{"compound": "PbSnTe2", "space_group": "Cmmm", "system": "neutral Te vacancy (next to 2 Pb and 4 Sn), under -1% of biaxial strain in the (110) plane ({100} on the underlying cubic axes), 32-atom cell, from the pure elements", "method": "PBE", "remark": "doubtful: it includes the strain energy of another functional's geometry", "formation energy E_f [eV]": 1.82}
{"compound": "niobium vanadium oxide NbVO₅", "space_group": "Pmc2₁", "method": "PBE", "maximum phonon frequency at Γ (simulation cell) [cm⁻¹]": 1005}